Calculated properties

## Zn$_3$CdS$_3$Te (P3m1, No. 156), P = 1 GPa
r2SCAN results
remark: without LO-TO splitting
ω$_{max}$(Γ): 339 cm^-1

## TaCa$_3$O$_4$ (P2/c, No. 13)
PBEsol results
remark: without LO-TO splitting
ω$_{max}$(Γ): 477 cm^-1

## RhFeBaP$_2$ (I$\bar{4}$m2, No. 119)
PET-OMat-S (machine-learned potential) results
remark: without LO-TO splitting
ω$_{max}$(Γ): 383 cm^-1

## Ca2IrAgC (P4/mmm)
HSEsol results
remark: without LO-TO splitting
ω$_{max}$(Γ): 813 cm^-1

## IrSb (P63/mmc), +2.4% uniaxial strain along [1-100]
PBEsol results
remark: without LO-TO splitting
ω$_{max}$(Γ): 182 cm^-1

## eta-Sn$_4$Au (Ccce, No. 68), +1.6% equibiaxial strain in (010)
SevenNet-l3i5 (machine-learned potential) results
remark: without LO-TO splitting
ω$_{max}$(Γ): 116 cm^-1

## Au2PdSn (I-4m2)
MACE-MPA-0 (machine-learned potential) results
remark: without LO-TO splitting
ω$_{max}$(Γ): 125 cm^-1

## Sn$_7$C (Pm, No. 6), sheared by +3.6% between the [001] and [010] axes
SevenNet-l3i5 (machine-learned potential) results
remark: without LO-TO splitting
ω$_{max}$(Γ): 388 cm^-1

## NiPt$_2$Hf (P4/mmm, No. 123)
GAM results
remark: without LO-TO splitting
ω$_{max}$(Γ): 205 cm^-1

## AgTiB (Cmcm, No. 63)
HSE06 results
remark: without LO-TO splitting
ω$_{max}$(Γ): 856 cm^-1

## ordered MoSi$_{0.5}$Ge$_{1.5}$ (C2, No. 5)
MACE-MPA-0 (machine-learned potential) results
remark: without LO-TO splitting
ω$_{max}$(Γ): 285 cm^-1

## TaAlRu3 (Cmcm)
SevenNet-0 (machine-learned potential) results
remark: without LO-TO splitting
ω$_{max}$(Γ): 311 cm^-1

## Co$_2$MnGe (Fm$\bar{3}$m, No. 225), P = 7.5 GPa
PET-OMat-S (machine-learned potential) results
remark: without LO-TO splitting
ω$_{max}$(Γ): 282 cm^-1

## CuCrTe$_4$ (P2/m, No. 10), -1.5% equibiaxial strain in (100)
r2SCAN results
remark: without LO-TO splitting
ω$_{max}$(Γ): 246 cm^-1

## Cu$_3$AuNi$_2$ (P4/mmm, No. 123)
PBEsol results
remark: without LO-TO splitting
ω$_{max}$(Γ): 266 cm^-1

## HfCdAg$_2$S$_2$Te$_2$ (Fmm2, No. 42)
PET-OMat-S (machine-learned potential) results
remark: without LO-TO splitting
ω$_{max}$(Γ): 332 cm^-1

## AlGa$_3$InN$_5$ (R3m, No. 160)
HSE06 results
remark: without LO-TO splitting
ω$_{max}$(Γ): 796 cm^-1

## Pt$_3$Ta (Pm$\bar{3}$m, No. 221)
HSE06 results
remark: without LO-TO splitting
ω$_{max}$(Γ): 159 cm^-1

## CaBePH (P3m1)
PET-OMAD-S (machine-learned potential) results
remark: without LO-TO splitting
ω$_{max}$(Γ): 1372 cm^-1

## NiYAs (P6$_3$/mmc, No. 194)
LDA results
remark: without LO-TO splitting
ω$_{max}$(Γ): 296 cm^-1

## Zn$_4$Be$_2$Se$_4$STe (P1, No. 1)
PET-MAD-S 1.6 (machine-learned potential) results
remark: without LO-TO splitting
ω$_{max}$(Γ): 477 cm^-1

## TlLaS$_2$ (R3m, No. 160)
PET-OMAD-S (machine-learned potential) results
remark: without LO-TO splitting
ω$_{max}$(Γ): 226 cm^-1

## AgSrO$_2$ (P4/mmm, No. 123)
MACE-MPA-0 (machine-learned potential) results
remark: without LO-TO splitting
ω$_{max}$(Γ): 498 cm^-1

## Cu7Ge (Fm-3m)
HSE06 results
remark: without LO-TO splitting
ω$_{max}$(Γ): 231 cm^-1

## beta-BeO, +4.5% equibiaxial strain in (110)
r2SCAN+D3(BJ) results
remark: without LO-TO splitting
ω$_{max}$(Γ): 944 cm^-1
lab value: unstrained BeO (bromellite, P63mc): highest zone-centre phonon = 1097 cm⁻¹ (Raman)

## AgSrGe$_3$ (I4mm, No. 107)
MACE-MPA-0 (machine-learned potential) results
remark: without LO-TO splitting
ω$_{max}$(Γ): 180 cm^-1

## montroydite (HgO)
PBEsol+D3(BJ) results
remark: doubtful: it relaxed to a cell whose proportions differ from the given one's by over 8%; without LO-TO splitting
ω$_{max}$(Γ): 455 cm^-1

## NbHf$_2$C$_3$ (P$\bar{3}$m1, No. 164), +1.6% [0001] uniaxial strain, lateral dimensions fixed
r2SCAN results
remark: without LO-TO splitting
ω$_{max}$(Γ): 635 cm^-1

## Zn$_2$Cu$_2$MgO$_5$ (R3m, No. 160)
SevenNet-l3i5 (machine-learned potential) results
remark: without LO-TO splitting
ω$_{max}$(Γ): 512 cm^-1

## HgP$_2$ (P$\bar{3}$m1, No. 164)
LDA results
remark: doubtful: it relaxed to a cell whose proportions differ from the given one's by over 8%; without LO-TO splitting
ω$_{max}$(Γ): 519 cm^-1

## Sc$_2$B (P$\bar{3}$m1, No. 164), in the unit cell of Sc$_2$C
optPBE-vdW results
remark: without LO-TO splitting
ω$_{max}$(Γ): 532 cm^-1

## Mo2Sn3Pb (Fmm2)
PET-OMat-S (machine-learned potential) results
remark: without LO-TO splitting
ω$_{max}$(Γ): 211 cm^-1